Within PET-OMat-S (machine-learned potential), LiAuBr2 (R-3m) is found to have a formation energy per atom of -0.72 eV atom⁻¹.

Within DFT-PBE, K4NaCl5 (Immm) (at a pressure of 4 GPa) is found to have an atomic volume of 26.0 A^3/atom.

WNbS4 (P-6m2) was studied in r2SCAN+rVV10, where its atomic volume equals 18.9 A^3/atom.

AgCuAl (P3m1) was studied in PET-OMat-S (machine-learned potential), where its lowest zone-centre optic mode frequency (negative when imaginary) equals 87.93 cm^-1.